DFT results

When an O atom (in C3H6O; bonded to C, and to Si of the surface) of reacted acetone (inserted into a surface Si-O bond) on am-SiO$_2$ with a surface F concentration of 4.1 at./nm² (coverage 0.69 per nm²) is calculated with HSE06 ΔSCF on r²SCAN+rVV10 geometries (remark: its lab check passed, but had no case like this; one small patch, and a learned potential made the glass; the surface is metastable, as it has a lower form; other products may be lower), the O 1s core-electron binding energy (CEBE) from the adsorbate-free substrate's vacuum level on a scale anchored to one measured line is 538.25 eV and the ΔBE(O 1s) vs. the substrate peak is -0.55 eV.